Computed values

We ran DFT-r2SCAN on InAu2PbSn2 [R3m] and found that its DOS near EF (about ±0.2 eV) is 0.345 states/eV per atom.

We ran SCAN on Ga3Pb2S2 [R-3m] and found that its DOS near EF (about ±0.2 eV) is 0.537 states/eV per atom.

When D022 TaAl3 [I4/mmm] is calculated with DFT (LDA), the DOS near EF (about ±0.2 eV) is 0.146 states/eV per atom.

We ran DFT-PBE on Ir2Co3Ni [C2/m] (+2.4% uniaxial strain along [001], other dimensions held) and found that its DOS near EF (about ±0.2 eV) is 1.283 states/eV per atom, its near-EF spin polarization is -24.37 % and its highest spin magnetic moment among all atomic sites is 1.711 Bohr magnetons.

We ran DFT-r2SCAN on HfWSe5 [I4mm] and found that its DOS near EF (about ±0.2 eV) is 0.548 states/eV per atom.

We ran DFT (LDA) on LiNiOS [P3m1] and found that its DOS near EF (about ±0.2 eV) is 0.523 states/eV per atom and its Fermi velocity averaged over the Fermi surface is 3.121 10⁵ m/s.

When Ta2NbSi6 [C222] is calculated with DFT (LDA), the DOS near EF (about ±0.2 eV) is 0.345 states/eV per atom.

When B2 RuGa is calculated with RPBE, the DOS near EF (about ±0.2 eV) is 0.941 states/eV per atom and the Fermi velocity averaged over the Fermi surface is 4.620 10⁵ m/s.

We ran DFT-PBEsol on CaCoO2 [P4/mmm] (+2% uniaxial strain along [100]) and found that its DOS near EF (about ±0.2 eV) is 0.730 states/eV per atom, its Fermi velocity averaged over the Fermi surface is 2.842 10⁵ m/s, its near-EF spin polarization is -75.25 %, its highest spin magnetic moment among all atomic sites is 1.792 Bohr magnetons, its E_strained − E_unstrained is 2.668 meV per atom and its axial stress under uniaxial loading (tensile positive) is 3.697 GPa.

When ordered Hf0.6Zr0.4N [R-3m] (-1% biaxial strain parallel to (0001)) is calculated with DFT-PBE, the DOS near EF (about ±0.2 eV) is 0.332 states/eV per atom, the E_strained − E_unstrained is 3.483 meV per atom and the mean in-plane stress (negative in compression) is -4.645 GPa.

We ran DFT-PBE on Ba2RuPbO6 [P4/mmm] (+2.4% [100] uniaxial strain) (remark: doubtful) and found that its DOS near EF (about ±0.2 eV) is 0.163 states/eV per atom and its near-EF spin polarization is -23.24 %.

We ran DFT-PBE on Ag2Cu3NiSn2 [R3m] (at 3 GPa) and found that its DOS near EF (about ±0.2 eV) is 0.334 states/eV per atom.